Computed values

alpha-cristobalite silica, (001) facet, 5.3 Å slab by HSE -> ionization energy 9.09 eV; vs expt.: SiO2 (amorphous): ionisation energy 9.4 eV
V$_5$Se$_4$ (vanadium selenide) (I4/m, no. 87) by GGA-PBEsol -> lattice constant a 9.189 Å, lattice constant c 3.268 Å
intermetallic MgScZr$_2$ (P4mm, no. 99), (110) facet, 4.5 Å slab by HSE03 -> density of states within about 0.2 eV of the Fermi level 1.047 states/eV per atom
intermetallic Pt$_3$Ni$_2$CuAl$_9$ (P3m1, no. 156), point defect Au$_{Pt}$ (site 1 of 3), 1/9 substitution by r²SCAN -> substitution energy 1.62 eV
galena (lead sulfide) (Fm$\bar{3}$m, no. 225), point defect Ir$_{Pb}$, 6.25% Ir-doped by GGA-PBEsol (remark: doubtful: the moment doesn't fit the electron count, so bands are partly filled on this k-mesh) -> net spin moment of the cell 0.556 μB, largest spin moment on one atom 0.118 μB
Pt$_3$PdSe$_8$ (platinum palladium selenide) (R$\bar{3}$m, no. 166), ultrathin sheet, number of layers: 1 by HSE06+D3(BJ) -> theoretical band gap 1.34 eV
V2GaC (P63/mmc), Ge substituting for Ga, 1 in 8 by GGA-PBEsol -> substitution energy -0.02 eV
In3Al3P4As2 (P3m1), Si substituting for P (site 4 of 4), 1 in 12 by HSE (remark: doubtful: it includes the strain energy of another functional's geometry) -> substitution energy 2.34 eV
intermetallic Sc$_2$Pd$_2$Ag (P4/mbm, no. 127), (100) facet, 14.7 Å slab by HSE -> work function 3.37 eV
intermetallic Zr$_4$VIrGa$_2$ (I4/mmm, no. 139) by r²SCAN -> density of states within about 0.4 eV of the Fermi level 0.755 states/eV per atom
In4Ga2P3As3 (Pm), Zn substituting for Ga (next to 1 As and 3 P), 1 in 4 by PET-OMat-S (machine-learned potential) -> substitution energy 0.39 eV
intermetallic Co$_2$NiCu$_3$Al$_6$ (Cm, no. 8), point defect Zn$_{Cu}$ (site 2 of 3), 1/9 substitution by HSE -> density of states within about 0.4 eV of the Fermi level 0.187 states/eV per atom, spin polarisation near the Fermi level -14.55 %, largest spin moment on one atom 1.478 μB
Al1 B1 Cu2 S4 (I$\bar{4}$, no. 82), (100) facet, 10.1 Å slab by DFT-LDA -> electron affinity 4.87 eV
Bi1 N2 S1 Ti4 (P$\bar{6}$m2, no. 187), (11$\bar{2}$0) facet, 4.8 Å slab by GGA-PBEsol -> surface energy 1.61 J/m2
Br1 Cl1 Cu1 O2 Sr2 (I4mm, no. 107), (100) facet, 3.9 Å slab by PBEsol+DMFT -> largest lasting moment of a d shell in the paramagnet 0.863 μB, largest instantaneous moment of a d shell 0.943 μB
Mg$_2$MnGaN$_4$ (magnesium manganese gallium nitride) (Pmn2$_1$, no. 31) by GGA-PBEsol -> net magnetic moment 0.25 μB/atom
TiVC (titanium vanadium carbide) (I$\bar{4}$m2, no. 119), (100) facet, 4.1 Å slab by HSE (remark: doubtful: it includes the strain energy of another functional's geometry) -> surface energy 2.05 J/m2
Br1 H1 O1 Sr1 (P6$_3$mc, no. 186), (11$\bar{2}$0) facet, 10.4 Å slab by HSE -> theoretical smallest direct gap 5.473 eV
Rb$_3$Na$_2$AuSb$_2$ (rubidium sodium gold antimonide) (R$\bar{3}$m, no. 166), point defect Sn$_{Sb}$, 1/8 substitution by mBEEF -> net spin moment of the cell 1 μB, largest spin moment on one atom 0.248 μB
Y$_2$Sc$_2$AlN$_5$ (yttrium scandium aluminum nitride) (C2/m, no. 12), (110) facet, 12.1 Å slab by HSE -> ionization energy 3.34 eV
intermetallic CaMg$_6$Zn$_6$ (P6/mmm, no. 191), (10$\bar{1}$1) facet, 8.4 Å slab by GAM (remark: doubtful) -> density of states within about 0.2 eV of the Fermi level 0.398 states/eV per atom
intermetallic CaPtPdIn (F$\bar{4}$3m, no. 216), (110) facet, 7.1 Å slab by GGA-PBEsol -> density of states within about 0.2 eV of the Fermi level 0.424 states/eV per atom
intermetallic V$_4$Mo$_3$ (R$\bar{3}$m, no. 166), (0001) facet, 6.2 Å slab by HSE -> work function 3.69 eV
Ga2Al2PSbAs2 (Pm) by r²SCAN -> transverse speed of sound in a polycrystal 3.182 km/s, elastic Debye temperature 366.3 K
Mo9NiSi6 (C2), neutral Ni-on-Mo antisite (6-fold site), 32-atom cell by GGA-PBEsol -> density of states within about 0.4 eV of the Fermi level 0.583 states/eV per atom
intermetallic Pt$_3$Ni$_2$Au (P4/mmm, no. 123), (110) facet, 5.8 Å slab by r²SCAN (remark: doubtful: it includes the strain energy of another functional's geometry) -> surface energy 1.96 J/m2
As1 Mn1 O1 Sc1 (P4/nmm, no. 129), neutral point defect V$_{O}$, cell size N$_{atoms}$ = 32 by GGA-PBEsol (remark: doubtful) -> net spin moment of the cell 12.92 μB
intermetallic AgAu$_3$In$_4$Sn$_4$ (P$\bar{4}$3m, no. 215) by r²SCAN -> energy of mixing from AgInSn and AuInSn in the F-43m structure 1.722 meV/atom
Rb$_5$Au$_3$O$_2$ (rubidium gold oxide) (Pbam, no. 55), (100) facet, 11.0 Å slab by HSE -> mean distance to the nearest neighbour 2.690 Å, distance between the film's outermost nuclei 10.77 Å, shortest distance between two atoms 1.951 Å
enargite-type Cu$_3$SbS$_4$, point defect Be$_{Cu}$ (site 2 of 2), 1/12 substitution by r²SCAN -> density of states within about 0.4 eV of the Fermi level 0.356 states/eV per atom
intermetallic ZrCu$_2$Zn (Fm$\bar{3}$m, no. 225), (110) facet, 8.7 Å slab by r²SCAN -> surface energy 1.81 J/m2
ZnTe (F-43m) by M05-2X -> theoretical widest gap near the Fermi level 4.735 eV, theoretical gap between filled and empty levels 4.735 eV; vs expt.: band gap 2.26 eV (bulk)